| compound | space group | system | method | remark | result |
|---|---|---|---|---|---|
| non-crystalline In-Ga oxide of metal composition In:Ga = 3:1 | - | O atom (bonded to 2 In and 1 Ga; 3.88 Å from the defect) at interstitial H (charge -1; as a hydroxyl; nearest metals In at 2.6 Å, In at 2.7 Å, In at 2.8 Å, In at 2.9 Å and In at 3.1 Å) | HSE06 on r²SCAN geometries | such values missed their lab check; a learned potential made the glass; it may ionize in a larger cell; metals trap two of the electrons, and in HSE06 such forms are almost never as stable as charge +1 | C_Q (e²qQ/h) of ¹⁷O 5.78 MHz |
| an isolated pair of neutral Ag and Hg atoms | - | lowest electronic state found, relative to the separate atoms | scalar-relativistic PBE0 | not checked against measurements | pair potential V(r) at r = 0.9 Å 485.9 eV; pair potential V(r) at r = 1 Å 310.5 eV; pair potential V(r) at r = 1.1 Å 202.0 eV; pair potential V(r) at r = 1.2 Å 132.8 eV; pair potential V(r) at r = 1.3 Å 88.24 eV; pair potential V(r) at r = 1.4 Å 58.61 eV |
| free-standing cubic (P-43m) HfO₂(111) slab with 5 cation layers | - | with 1 HF taken up on each face per 44 Å² cell | r²SCAN on r²SCAN+rVV10 geometries | not checked against measurements; the film left that phase as it relaxed, and what it became depends on the search; sensitive to the arrangement of H | magnitude of the vacuum potential step across the slab 0.00 eV |
| GeI₂⁻ formation by electron attachment to gas-phase GeOI₂ with loss of a neutral oxygen atom | - | - | PBE0-D3(BJ)//ωB97X-D3(BJ) | not checked against measurements | 0 K thermochemical limit for the reaction 1.51 eV |
| Al₃Lu | Pm-3m | V_AlV_Lu | r²SCAN | this method missed its lab check on diffusion in compounds; a lower path may exist | migration barrier 1.94 eV; activation energy for diffusion (formation + migration), stoichiometric crystal at 300 °C 4.58 eV |
| clean RuAl(110) slab | - | O atom (in C2CoNO3; bonded to N) of reacted Co(CO)3(NO) (split into C2CoNO3 (on Al and Ru) and CO (on Ru)), coverage 1.00 per nm² | RPBE ΔSCF on r²SCAN+rVV10 geometries | not checked against measurements; other products may be lower | O 1s XPS chemical shift referenced to O bonded to N in the free Co(CO)₃(NO) molecule after addition of the adsorbate-free surface's work function -4.47 eV |
| AlN (wurtzite), In content 8.33% of cation sites | - | (0001) film at -2% biaxial strain, one quasi-random Al44In4N48 cell, uniform polarization reversal through the layered hexagonal structure | GGA-PBEsol | the same calculation in r2SCAN+rVV10 missed its lab check; real films switch at far lower fields | intrinsic coercive field from the maximum slope of the switching path, forward 46.5 MV/cm; intrinsic E_c from the steepest slope of the path (backward) 46.4 MV/cm |
| a-InGaZnO₄ (low density, 5.53 g/cc) | - | O atom (bonded to 2 Ga and 1 Zn at 1.79 to 1.98 Å), defect-free, quenched sample 8 | r²SCAN with semicore states | such values missed their lab check; a learned potential made the glass; the sign means little, as η is near 1 | C_Q (e²qQ/h) of ¹⁷O -4.16 MHz |
| amorphous Ga-Zn oxide (Ga:Zn = 1:1) | - | Zn atom (bonded to 4 O at 1.90 to 2.06 Å), defect-free, quenched sample 2 | r²SCAN | such values missed their lab check; a learned potential made the glass | zinc-67 quadrupolar coupling C_Q 21.7 MHz; quadrupolar asymmetry parameter η_Q 0.84 |
| otherwise clean (2×4)-reconstructed (001) surface of GaP with mixed dimers | - | reaction C2H5* → H* + C2H4(g) (β-hydride elimination; the group's β H atom goes to a surface P atom that is bonded to its site) at the two atoms of one dimer (Ga-C2H5 and bare P), 2.36 nm² cell | HSE06-D3(BJ)//r²SCAN+rVV10 | not checked against measurements | activation energy 1.09 eV; reverse activation barrier measured from the adsorbed final state 0.33 eV; maximum uphill energy along the full pathway through desorption, from any state to any later one 1.12 eV |
| hexagonal close-packed Ti | - | point defect Fᵢ, in the lowest form on its migration path | r²SCAN | the same calculation in PBEsol missed its lab check | relaxation volume 6.1 Å^3 |
| Si(111), with one H on each top Si atom | - | ordered monolayer of the alkene C14H12 (Si-H* + R-CH=CH2 → Si-CH2CH2R*, R = biphenyl-4-yl), 5.21 molecules per nm², 2 per cell | rev-vdW-DF2 | this kind of calculation missed its lab check; such changes were mostly too negative | change in work function after coating, taken as the vacuum-level step with band bending neglected -0.69 eV |
| silver cluster containing 6 atoms, supported on platinum(111) | - | lowest form found, unreacted with the surface | r²SCAN+rVV10 | this method missed its lab check; the program warned about an electronic state | E_b/n relative to isolated adatoms (positive = attractive) 0.16 eV; detachment energy of one atom to an isolated adatom 0.26 eV; formation energy per atom relative to the bulk metal -0.05 eV; cohesive energy per atom of the adsorbed cluster, including its bonding to the surface, vs. free atoms (positive = bound) 3.22 eV; energy cost of dividing into two surface-bound clusters with 4 and 2 atoms 0.47 eV; energy cost of dividing into two surface-bound clusters with 3 and 3 atoms 0.45 eV |
| bond-breaking step that turns adsorbed NH₃ into adsorbed NH₂ plus hydrogen adatom on Al/Rh-terminated RhAl(110) | - | - | rev-vdW-DF2 | this method missed its lab check | E_a from the adsorbed reactant 1.14 eV; energy of the activated complex relative to the reactant in the gas phase 0.26 eV |
| amorphous mixed oxide of indium, gallium and zinc in the atomic proportions 1:3:2 | - | Zn atom (bonded to 4 O; 3.90 Å from the defect) at an O vacancy holding one H (charge +1; as H on metal; the missing O was bonded to 1 In and 2 Ga; nearest metals Ga at 1.9 Å, Ga at 1.9 Å, In at 2.7 Å, Zn at 3.4 Å and In at 3.5 Å) | r²SCAN | such values missed their lab check; a learned potential made the glass | zinc-67 quadrupolar coupling C_Q -20.0 MHz; quadrupolar asymmetry parameter η_Q 0.29 |
| ZrO₂ | Pca2₁ | point defect Pᵢ | DD-RSH-CAM | this charge state isn't settled | nearest-neighbour P–O distance, charge state +5 1.67 angstrom; nearest-neighbour P–O distance, charge state +3 1.56 angstrom; nearest-neighbour P–O distance, charge state +1 1.63 angstrom |
| gas-phase reaction CH3CHCHCCH → CH3CHCCCH + H | - | - | ωB97M-V//PBE0-D3(BJ) | not checked against measurements | enthalpy change for the reaction at 298 K 425.2 kJ mol⁻¹ |
| amorphous mixed oxide of indium, gallium and zinc in the atomic proportions 2:3:1 | - | Ga atom (bonded to 4 O; 3.99 Å from the defect) at an O vacancy holding one H (charge +1; as H on metal; the missing O was bonded to 2 In, 1 Ga and 1 Zn; nearest metals Ga at 1.8 Å, In at 2.1 Å, Zn at 2.5 Å, In at 2.5 Å and In at 3.6 Å) | LAK on r²SCAN geometries | such values missed their lab check; a learned potential made the glass | ⁷¹Ga quadrupolar coupling constant C_Q -19.7 MHz |
| Pca2_1 Hf₀.₅Zr₀.₅O₂ (001) slab in vacuum (6 cation layers) | - | polar axis c, Hf and Zr in alternate planes, 1×2 cell, with 2 × (OH⁻ added on the positive face and H⁺ added on the negative face), doped with 2 N for O and 1 O vacancy per 53 Å² cell, dopants in the outermost cation layer at the polarization's negative face | PBEsol on r²SCAN+rVV10 geometries | the same calculation in r2SCAN+rVV10 missed its lab check; includes a lasting rearrangement of the host; includes the doped film's leaving its phase with the dopants in the middle | E_seg relative to the film center (negative favors segregation) -0.568 eV per N |
| molybdenite (MoS₂) | P6₃/mmc | point defect Hᵢ, 2H polytype, at the measured lattice, charge +1, C3v symmetry, local vibrational mode: the highest of 2, mainly a stretch of S-H | HSE | - | harmonic vibrational frequency 2495 cm^-1 |
| N(CH₃)₂ transfer from Al(N(CH₃)₂)3Cl* to the Al-terminated Al₃Ta(110) surface to give Al(N(CH₃)₂)2Cl* and N(CH₃)₂* | - | - | optB88-vdW//rev-vdW-DF2 | this method puts whole depositions too far uphill | reaction energy with each species adsorbed separately -0.92 eV |
| tetragonal P42/nmc phase of ZrO₂ with La (6.25% of cation sites) and Ce (3.12% of cation sites), charge-balanced by vacancies on 1.56% of the O sublattice | - | stress-free, one quasi-random Zr29La2CeO63 cell | GGA-PBEsol | the same calculation in r2SCAN+rVV10 missed its lab check | average clamped static dielectric constant 45.1; smallest principal static relative permittivity, strain-clamped 26.1; intermediate principal static κ at fixed strain 47.8; largest principal static ε_r at constant strain 61.4 |
| Ni | Fm-3m | adsorbed atomic S on the (111) surface, unreconstructed, with the B step (close-packed, with a triangular microfacet), on the vicinal (332) surface with terraces 11.3 Å wide, one S per 7.3 Å of step, with S in the terrace's middle, in an fcc hollow, bonded to 3 Ni of the terrace | GGA-PBEsol | converged only to about 0.04 eV | ΔΦ relative to the clean surface 0.02 eV |
| missing O atom with 2 H atoms added, near the boundary of amorphous SiO₂ on amorphous InGaZnO₄ | - | 2.2 Å into the amorphous InGaZnO4 from interface 1 | HSE | one site in one model; the passivant doesn't stay bonded at the defect; includes a wider rearrangement of the stack; an unsure charge correction; not checked against measurements | total energy gain from adding 2 free H atoms, with the Fermi level at the bottom of the conduction band of amorphous InGaZnO₄ 6.04 eV |
| aqueous cleavage of the Sn-O bond of Sn(CH3)(OH)2-OSn(OH)2CH3 (a cluster model of a tin-oxo resist) by OH⁻ | - | 3 further explicit waters, etchant at 1 mol/L, hydrolysis | LC-ωPBE-D3(BJ)/SMD//B3LYP-D4 | this method missed its lab check; the change with temperature is unreliable; rough, as its top isn't a saddle; the metal has fewer neighbors than in many solids, so may react far more easily than its film; the metal may hold too few waters; ωB97M-V's barriers on metals are below measured ones; forms with a further bridge, which can be much lower, were left out | log10 of the per-bond transition state theory rate in s⁻¹ at 80 °C in 1 M etchant 8.5 |
| Si₄₄N₆₂H₂₆ supercell representing amorphous SiN:H with 20 at% H | - | one He atom, at one cell's lowest site, centred 2.18 Å from the nearest atom of the undisturbed glass, closest contact He to H 2.25 Å | r²SCAN+rVV10 | not checked against measurements; the glass is a bond-switching model | solution energy (relative to the free gas, negative if bound) 0.07 eV; zero-point energy correction to the solution energy 0.03 eV |
| bare Ru(0001) | - | surface Ru atom (bonded to 9 Ru, and to Cl and Mo of the adsorbate; 0.1 Å above the adsorbate-free surface's top heavy atom) beside the adsorbed product of the step MoO2Cl2 → MoOCl2* + O*, coverage 0.99 per nm² | PBEsol ΔSCF on r²SCAN+rVV10 geometries | its lab check passed, but had no case like this; the product may have lower forms | Ru 3d5/2 binding energy (referenced to the Fermi level, calibrated to one measured line) 279.84 eV; ΔBE(Ru 3d5/2) vs. the substrate peak -0.15 eV |
| SiC | F-43m | cleavage on the (110) plane, cut between atomic planes 1.54 Å apart, with Si and C outermost on both sides | r²SCAN | on a k-mesh that may miss the band edges | calculated energy gap E_g with the separation across the cleavage plane rigidly increased by 0.15 Å 1.66 eV; calculated energy gap E_g with the separation across the cleavage plane rigidly increased by 0.3 Å 1.59 eV; calculated energy gap E_g with the separation across the cleavage plane rigidly increased by 0.45 Å 1.53 eV; calculated energy gap E_g with the separation across the cleavage plane rigidly increased by 0.6 Å 1.47 eV; calculated energy gap E_g with the separation across the cleavage plane rigidly increased by 0.8 Å 1.36 eV; calculated energy gap E_g with the separation across the cleavage plane rigidly increased by 1.05 Å 1.18 eV |
| elementary step IrH(PF₃)* + * → Ir(PF₃)* + H* on Ir(111) | - | - | harmonic transition-state theory on optB88-vdW//rev-vdW-DF2 | the same calculation in rev-vdW-DF2 missed its lab check on barriers | log10(k_f/s⁻¹) at 200 °C 10.2; log10(k_f/s⁻¹) at 300 °C 10.7; log10(k_f/s⁻¹) at 400 °C 11.1; log10(k_rev/s⁻¹) at 300 °C, per site at unit coverages 11.6 |
| Si–Ru pair (neutral atoms, isolated) | - | lowest electronic state found, head-on collision, by centre-of-mass energy | scalar-relativistic CCSD(T) | not checked against measurements | r_min(E = 1 eV) 1.616 angstrom; r_min(E = 3 eV) 1.556 angstrom; r_min(E = 10 eV) 1.419 angstrom; r_min(E = 30 eV) 1.230 angstrom; r_min(E = 100 eV) 0.995 angstrom; r_min(E = 300 eV) 0.762 angstrom |
| reaction Rh(acac)(cod)* → Rh(CH3C(O)CHC(CH2)O)(cod)* + H* on Rh(111) precovered with 10.2 Si per nm² | - | 1.57 nm² cell, acac: acetylacetonate, cod: 1,5-cyclooctadiene | r²SCAN+rVV10//rev-vdW-DF2 | the same calculation in rev-vdW-DF2 missed its lab check on clean surfaces' barriers; the barrier may be far too high, as the path may not begin at the reactant's lowest pose; only an estimate, as no saddle converged; the slab's lower magnetic state isn't used; it binds differently on the clean surface | transition-state energy relative to that on the clean surface, both referenced to the gas phase -0.04 eV |
| non-crystalline In-Zn oxide of metal composition In:Zn = 5:1 | - | O atom (bonded to 2 In and 2 Zn at 1.89 to 2.28 Å), defect-free, quenched sample 1 | r²SCAN with semicore states | such values missed their lab check; a learned potential made the glass | C_Q (e²qQ/h) of ¹⁷O -2.33 MHz |